r2SCAN run on a-In–Ga–Zn–O with cation ratio In:Ga:Zn = 4:2:3, O atom (of those within 4 Å) whose 1s level changes most at an O vacancy (charge 0) (remark: such values missed their lab check; a learned potential made the glass; some sites may ionize in a larger cell; some sites include a lasting rearrangement of the glass) finished: size of the quadrupole coupling C_Q of ¹⁷O (mean over 23 sites) = 3.27 MHz, size of the quadrupole coupling C_Q of ¹⁷O (lowest of 23 sites) = 1.69 MHz, size of the quadrupole coupling C_Q of ¹⁷O (highest of 23 sites) = 5.13 MHz, scatter (1σ) of the size of the quadrupole coupling C_Q of ¹⁷O (over 23 sites) = 1.07 MHz, size of the quadrupole coupling C_Q of ¹⁷O (mean over the 3 sites where it's bonded to 2 In, 1 Ga and 1 Zn) = 2.14 MHz, size of the quadrupole coupling C_Q of ¹⁷O (mean over the 4 sites where it's bonded to 3 In and 1 Zn) = 2.45 MHz
LAK on r²SCAN geometries run on non-crystalline InGaZnO4 formed by cooling at 3 kelvin per picosecond, O atom (of those within 4 Å) whose 1s level changes most at an O vacancy holding one H (charge +1) (remark: such values missed their lab check; a learned potential made the glass; some sites include a lasting rearrangement of the glass) finished: size of the quadrupole coupling C_Q of ¹⁷O (mean over 24 sites) = 3.47 MHz, size of the quadrupole coupling C_Q of ¹⁷O (lowest of 24 sites) = 1.74 MHz, size of the quadrupole coupling C_Q of ¹⁷O (highest of 24 sites) = 5.87 MHz, scatter (1σ) of the size of the quadrupole coupling C_Q of ¹⁷O (over 24 sites) = 1.09 MHz, size of the quadrupole coupling C_Q of ¹⁷O (mean over the 4 sites where it's bonded to 1 In and 2 Ga) = 4.50 MHz
LAK on r²SCAN geometries run on amorphous In-Zn oxide (In:Zn = 1:3), hydroxyl's O at interstitial H (charge +1) (remark: such values missed their lab check; a learned potential made the glass; some sites include a lasting rearrangement of the glass) finished: size of the quadrupole coupling C_Q of ¹⁷O (mean over 31 sites) = 5.00 MHz, size of the quadrupole coupling C_Q of ¹⁷O (lowest of 31 sites) = 2.37 MHz, size of the quadrupole coupling C_Q of ¹⁷O (highest of 31 sites) = 7.00 MHz, scatter (1σ) of the size of the quadrupole coupling C_Q of ¹⁷O (over 31 sites) = 1.16 MHz, size of the quadrupole coupling C_Q of ¹⁷O (mean over the 6 sites where it's bonded to 2 In and 1 Zn) = 4.41 MHz, size of the quadrupole coupling C_Q of ¹⁷O (mean over the 4 sites where it's bonded to 1 In and 1 Zn) = 4.94 MHz